Simulation summary

DFT (LDA) predicts that a (11-20)-oriented AlCu surface in R-3m (5.6 Å slab) (remark: doubtful: it includes the strain energy of another functional's geometry) has a surface energy of 1.38 J/m2.
PBE+D3(BJ) gives MoReS3Se in Pmn21 an enthalpy of formation of -0.63 eV atom⁻¹.